First-principles data

## Y2PTe (R-3m)
r2SCAN results
ρ_ab (phonon-limited, 300 K): 20.40 μΩ·cm
ρ_ph(300 K) along c: 52.04 μΩ·cm
electron-phonon mass enhancement parameter λ: 0.305
electron mean free path (EMFP) at 300 K: 8.380 nm

## LaSi2 (P6/mmm)
r2SCAN results
remark: doubtful
ρ_ab (phonon-limited, 300 K): 28.66 μΩ·cm
ρ_ph(300 K) along c: 71.58 μΩ·cm
electron-phonon mass enhancement parameter λ: 1.238
electron mean free path (EMFP) at 300 K: 2.836 nm
lab value: LaSi2 (tetragonal, I41/amd): resistivity 236 μΩ cm

## NbTi₂InB (P4/mmm)
r2SCAN results
ρ_ab (phonon-limited, 300 K): 93.18 μΩ·cm
ρ_ph(300 K) along c: 68.64 μΩ·cm
electron-phonon mass enhancement parameter λ: 0.606
electron mean free path (EMFP) at 300 K: 2.119 nm

## Mg₃Cu₃In (R3̄m), fixed Mg₃Rh₃In cell
r2SCAN results
ρ_ab (phonon-limited, 300 K): 6.870 μΩ·cm
ρ_ph(300 K) along c: 10.27 μΩ·cm
electron-phonon mass enhancement parameter λ: 0.366
electron mean free path (EMFP) at 300 K: 13.07 nm

## ScZrRh₆ (P4/mmm)
r2SCAN results
ρ_ab (phonon-limited, 300 K): 14.70 μΩ·cm
ρ_ph(300 K) along c: 14.81 μΩ·cm
electron-phonon mass enhancement parameter λ: 0.405
electron mean free path (EMFP) at 300 K: 6.314 nm

## BaCuZnIn (R3m), fixed BaPtZnIn cell
r2SCAN results
ρ_ab (phonon-limited, 300 K): 32.07 μΩ·cm
ρ_ph(300 K) along c: 106.3 μΩ·cm
electron-phonon mass enhancement parameter λ: 0.758
electron mean free path (EMFP) at 300 K: 5.215 nm

## Pt₅Pd₃ (R3̄m)
r2SCAN results
ρ_ab (phonon-limited, 300 K): 12.09 μΩ·cm
ρ_ph(300 K) along c: 12.69 μΩ·cm
electron-phonon mass enhancement parameter λ: 0.491
electron mean free path (EMFP) at 300 K: 5.119 nm

## barium disilicide (I4₁/amd)
r2SCAN results
ρ_ab (phonon-limited, 300 K): 57.29 μΩ·cm
ρ_ph(300 K) along c: 96.09 μΩ·cm
electron-phonon mass enhancement parameter λ: 0.501
electron mean free path (EMFP) at 300 K: 4.983 nm